Computed values

Q: What does RPBE//rev-vdW-DF2 give for the reaction Ru(cymene)(chd)(g) + 32 H2O(g) → Ru(s) + 16 CO2(g) + 43 H2(g) (chd: 1,3-cyclohexadiene, cymene: p-cymene) (remark: this method missed its lab check, putting depositions too far uphill)?
A: The electronic energy change of the reaction, ΔE is 13.96 eV, the Gibbs reaction energy at 200 °C, all gases at 1 bar each is -7.12 eV, the Gibbs reaction energy at 300 °C, all gases at 1 bar each is -9.91 eV and the Gibbs reaction energy at 400 °C, all gases at 1 bar each is -12.83 eV.

Task: estimate the r2SCAN+rVV10 on rev-vdW-DF2 geometries result for an ordered monolayer of the thiol C8H18S (R-SH → RS* + H*, R = octyl, H* on a surface anion) on unfunctionalized Cu2O(111) (molecules packed at 3.23 per nm², 1 to a cell) (remark: this kind of calculation missed its lab check; such changes were mostly too negative; a non-stoichiometric surface may be more stable; includes a rearrangement of the surface).
Answer: coating-induced vacuum level shift without band bending -1.28 eV

Task: estimate the r2SCAN+rVV10//rev-vdW-DF2 result for CH2CH(CH)O(ads) → CH2CH(C)O(ads) + H(ads) on the Rh(211) surface (remark: not checked against measurements; the slab's lower magnetic state isn't used).
Answer: reaction energy with each species adsorbed separately -0.45 eV

Task: estimate the CCSD(T)//ωB97X-D3(BJ) result for the gas-phase protolysis WCl5 + N2H4 → W(NH2NH)Cl4 + HCl (remark: the same calculation in ωB97M-V missed its lab check on activation energies; a lower saddle may exist; a far lower saddle may exist; strong spin-orbit coupling is left out; its basis overbinds saddles with such heavy atoms, so the barrier is probably too low).
Answer: transition-state enthalpy at 298 K (relative to the separated reactants, doublet path, step 1 of 2) -38.5 kJ/mol

Q: What does rev-vdW-DF2 with HSE06 band edges give for titanium on a lattice site (TiC) in diamond (C) (Δμ_i = 0 for all elements, relative to the elemental phases) (remark: not converged with the cell's size; not checked against measurements)?
A: The energy of defect formation with the Fermi level at the gap centre is 8.97 eV and the ground-state defect charge for E_F − E_V = E_g/2 is 0.00 e.

Task: estimate the ωB97M-V//r2SCAN+rVV10 result for the reaction Ru(chd)(CO)3 → RuC9H8O3(NH2)* (in which the surface's Si-N bond parts, with what it took from the surface in brackets; Ru(chd)(CO)3 = tricarbonyl(1,3-cyclohexadiene)ruthenium) at a full inhibitor layer of acetylacetone (enol) (bound by Hacac + NH2* → C5H7O2* + NH3; 3.4 per nm²), less one molecule per cell, on NH2/NH-terminated amorphous Si3N4 (4.3 NH2/nm², 4.3 NH/nm²) (supercell area of 1.16 nm²) (remark: not checked against measurements; its edge-sharing tetrahedra may be unusually reactive; one patch of a glass that a learned potential made; the slab has a lower form).
Answer: energy of the adsorbed products relative to the separated reactants 0.32 eV

Task: estimate the LAK result for rock-salt TiN (remark: not checked against measurements).
Answer: Fermi surface area (both spin channels included) 51.0 Å⁻², average Fermi velocity 7.67 ×10⁵ m/s and density of states at the Fermi level 0.404 states/(eV atom)

Q: What does r2SCAN+rVV10//rev-vdW-DF2 give for the reaction Ni(Me-amd)2* → Ni(Me-amd)* + Me-amd* on Al/Ni-terminated NiAl(110) (Me-amd: N,N'-dimethylacetamidinate) (remark: the same calculation in rev-vdW-DF2 missed its lab check; the saddle has no imaginary mode on a rigid slab)?
A: The E_a from the adsorbed reactant is 0.49 eV and the E_TS relative to the gas-phase reactant is -2.96 eV.

Q: What does HISS give for V_O + 2 F near the m-HfO2(001)/a-SiO2 interface (0.2 Å from interface 1, on the monoclinic HfO2 side) (remark: one site in one model; shallow levels aren't counted; includes a wider rearrangement of the stack)?
A: The favoured charge state with the Fermi level at the valence band edge of monoclinic HfO2 is 0.00 e and the lowest-energy charge state with E_F at the CBM of monoclinic HfO2 is -2 e.

Q: What does HSE06 on r2SCAN geometries give for a Ga atom (bonded to 6 O; 3.79 Å from the defect) at an O vacancy holding one H (charge -1; as H on metal; the missing O was bonded to 2 In and 1 Ga; nearest metals Ga at 1.8 Å, In at 2.2 Å, In at 2.2 Å, Ga at 3.4 Å and In at 3.5 Å) in amorphous phase of In-Ga-Zn-O with 2:3:1 cation stoichiometry (remark: such values missed their lab check; a learned potential made the glass; it may ionize in a larger cell; metals trap two of the electrons, and in HSE06 such forms are almost never as stable as charge +1; includes a lasting rearrangement of the glass)?
A: The ⁷¹Ga QCC (C_Q) is 9.3 MHz.

Task: estimate the B2GP-PLYP-D3(BJ)//ωB97X-D3(BJ) result for the gas-phase DEA reaction LaCl2I + e⁻ → LaCl2⁻ + I (remark: not checked against measurements; includes a large, rough spin-orbit shift).
Answer: thermochemical threshold at 0 K 2.65 eV

Task: estimate the r2SCAN-D4//PBE0-D3(BJ) result for the gas-phase reaction AsH2(SH) → AsH2 + SH (remark: not checked against measurements).
Answer: BDE_298 248.1 kJ/mol